Computed values

Compound  Symmetry  Case  Method  Remark  Result
monoclinic hafnium(IV) oxide  -  P replacing O, at the O site with 3 Hf neighbors (average distance 2.08 Å), spin moment 1 μB in the 0 charge state and 0 μB in the -1 charge state  hybrid DFT (HSE06)  one charge is never the lowest (negative U); the host also self-traps holes; such barriers missed their lab check, and real ones can be far lower  hole capture barrier from Marcus theory (initial charge state -1) 1.40 eV
diamond cubic Si  Fd-3m  vacancy of Si next to interstitial H, net spin 1 μB at charge 0 and 2 μB at charge -1  hybrid DFT (HSE06)  the spin is unsure; the carrier changes its orbital on the way; such barriers missed their lab check, and real ones can be far lower  Marcus barrier for conduction-band electron capture by the 0 charge state 0.01 eV; hole capture barrier from Marcus theory (initial charge state -1) 0.32 eV